{"formula": "ZrO2 (polar orthorhombic Pca2₁) doped with Nd on 6.25% of the cation sublattice and charge-balanced by vacancies on 1.56% of O sites", "case": "(001)-oriented film at +2% biaxial strain, single Zr30Nd2O63 special quasirandom structure", "xc": "r²SCAN+rVV10", "mean Born dynamical charge of Nd [e]": 4.15, "mean Born dynamical charge of Zr [e]": 5.34, "mean Born dynamical charge of O [e]": -2.68}
{"formula": "HfO2 (polar orthorhombic Pca2₁) doped with Nd on 6.25% of the cation sublattice and charge-balanced by vacancies on 1.56% of O sites", "case": "(001)-oriented film at +2% biaxial strain, single Hf30Nd2O63 special quasirandom structure", "xc": "r²SCAN+rVV10", "mean Born dynamical charge of Nd [e]": 4.12, "mean Born dynamical charge of Hf [e]": 5.17, "mean Born dynamical charge of O [e]": -2.59}